DFT results

Formula & Symmetry & System & Theory & Remark & Result \\
\hline
CoCu₇ & I4/mmm & - & DFT-PBEsol & - & cell length a 5.021 angstrom; c-axis length 7.105 angstrom \\
Ta5Se2 & - & neutral Ta vacancy (next to 14 Ta) in a sheet, 28-atom cell, Se-rich & PET-OMat-S (machine-learned potential) & - & formation energy 3.46 eV \\
HfZr₃NbS₁₀ & P3m1 & Sb_{S} (site 7 of 10), 1/30 substitution & TM & doubtful: it includes the strain energy of another functional's geometry & substitutional energy 3.18 eV \\
CaCo4In6 & I-42m & (001) surface, 9.5 Å film & DFT-HSE06 & doubtful & spin polarisation in the vicinity of the Fermi level 18.59 % \\
RuRh₄ & C2/m & - & r²SCAN+rVV10+SOC & - & electronic density of states near the Fermi level (within about 0.4 eV) 1.161 states/eV per atom \\
In₃GaN₂As₂ & Cm & V_{In}× (next to 1 N), 48-atom supercell & DFT-r2SCAN & doubtful & total magnetic moment per cell 0.250 Bohr magnetons; maximum site-projected spin moment 0.106 Bohr magnetons \\
ScZnGaO₄ & Imma & Cd_{Ga}, 1/4 substitution & DFT-PBEsol & - & substitutional energy 3.80 eV \\
Rh₄Cu₅ & I4/mmm & Nᵢ×, 27-atom supercell & DFT-r2SCAN & - & electronic density of states near the Fermi level (within about 0.4 eV) 0.930 states/eV per atom \\
Ta₂WGe₃Si₃ & C2 & V_{Ta}×, 27-atom supercell & r²SCAN+rVV10 & - & electronic density of states near the Fermi level (within about 0.4 eV) 0.278 states/eV per atom \\
(110)-oriented MoMnAs surface & F4̄3m & 7.9 Å thin film & r²SCAN+rVV10 & doubtful: it includes the strain energy of another functional's geometry & surface energy 2.59 J/m2 \\
In₃Ga₂AlAs₆ & C2 & - & DFT-PBEsol & - & calculated ε(lowest unoccupied) − ε(highest occupied) 0.105 eV \\
LaZrGe & P4/nmm & V_{La}×, 24-atom supercell & DFT (LDA) & - & electronic density of states near the Fermi level (within about 0.4 eV) 1.186 states/eV per atom \\
Si5Ge2Sn3 & Imm2 & neutral Ge vacancy (next to 4 Si), 30-atom cell, from the pure elements & DFT-PBEsol & - & formation energy 3.19 eV \\
SrZn2AlSi & I4mm & neutral Al vacancy, 25-atom cell, from the pure elements & MACE-MPA-0 (machine-learned potential) & - & formation energy 0.98 eV \\
Fe₃PtNi₃ & I4mm & - & PET-OMat-S (machine-learned potential) & doubtful: it relaxed to a cell whose proportions differ from the given one's by over 8% & Hill-averaged shear modulus GH 63.55 GPa; VRH Young's modulus 170.4 GPa; elastic stiffness coefficient c11 309.1 GPa; elastic stiffness coefficient c12 73.75 GPa; elastic stiffness coefficient c13 152.7 GPa; elastic stiffness coefficient c33 229.3 GPa \\
InAl₃N₄ & Amm2 & V_{N}× (next to 3 Al and 1 In), 32-atom host supercell, chemical potentials taken from the elemental phases & TM & doubtful: it includes the strain energy of another functional's geometry & formation energy 3.93 eV \\
(100)-oriented SrCu₂SiS₄ surface & I4̄2m & 12.3 Å thin film & DFT-r2SCAN & - & surface energy 0.41 J/m2 \\
PdPtOCl₂ & C2/c & - & DFT-PBEsol & - & volume 20.0 Å3/atom \\
In₂Ga₂S₃Te₃ & - & P_{S} (site 1 of 3) in a sheet, 1/6 substitution & vdW-DF2 & doubtful: it includes the strain energy of another functional's geometry & substitutional energy 1.58 eV \\
YAgSSe & P21 & As substituting for Se, 1 in 8 & r²SCAN-L & doubtful: it includes the strain energy of another functional's geometry & substitutional energy 2.14 eV \\
SnGe & P6₃/mmc & - & AM05 & - & electronic density of states near the Fermi level (within about 0.4 eV) 0.054 states/eV per atom \\
(001)-oriented HfCoGe surface & Pnma & 7.1 Å thin film & HISS & - & electronic density of states near the Fermi level (within about 0.2 eV) 0.344 states/eV per atom \\
(110)-oriented RuRh₂NiAl₄ surface & P4mm & 6.3 Å thin film & DFT-r2SCAN & - & calculated bandgap energy 0.00 eV \\
LaAuSb & P63/mmc & Sn substituting for Sb, 1 in 12 & BLYP & doubtful: it includes the strain energy of another functional's geometry & substitutional energy 0.60 eV \\